Calculated properties

r2SCAN with HSE06's shift predicts that Ge15Si22Te24Se39 glass (at.%) (remark: a learned potential made the glass) has a refractive index at 1550 nm of 2.653.
r2SCAN with HSE06's shift predicts that Ge34Se66 glass (at.%) (remark: a learned potential made the glass) has a refractive index at 1550 nm of 2.530.
r2SCAN with HSE06's shift gives As11Te59Se30 glass (at.%) (remark: a learned potential made the glass) a refractive index at 1550 nm of 4.506.
r2SCAN with HSE06's shift gives Ge23Sb8Te20Se49 glass (at.%) (remark: a learned potential made the glass) a refractive index at 1550 nm of 2.990.